Crystal; System; Theory; Remark; Shortest Hf-Cl bond distance [Å]; max. Hf-Cl bond distance [Å]; Adsorbate–surface Hf–N bond length [Å]; Adsorbate–surface Hf–O bond length [Å]; Vertical offset Δz from the highest non-H atom of the pre-adsorption surface [Å]
low-cristobalite SiO2(101) covered with NH2 at an areal density of 4.9 nm⁻²; Hf atom (bonded to 4 Cl, and to N and O of the surface) of intact adsorbed HfCl4, θ = 0.61 nm⁻²; r²SCAN+rVV10; "one of several forms of this termination; the surface is metastable, as it has a lower form"; 2.32; 2.40; 2.34; 2.58; 1.2